Simulation summary

CdHgZn6Se8 (P-42m), neutral Cd interstitial, 32-atom cell, from the pure elements / vdW-DF2 (remark: doubtful: it includes the strain energy of another functional's geometry) / formation energy: 3.04 eV